With r²SCAN, we obtain for TlPt5Si (space group P4/mmm) a degree of current spin polarization (negative when minority-spin dominated) of 0.0 %, a lowest plasma frequency ω_p along any direction of 3.62 eV, a largest principal plasma frequency of 4.86 eV, a ρλ figure of merit of 14.7 10⁻¹⁶ Ω m², a resistivity–mean free path product along the most favorable axis of 13.0 10⁻¹⁶ Ω m² and a ρλ along the worst axis of 19.6 10⁻¹⁶ Ω m². Calculations on Rh3W (space group P6_3/mmc) with r²SCAN yield a ΔH_f of -0.3 eV atom⁻¹.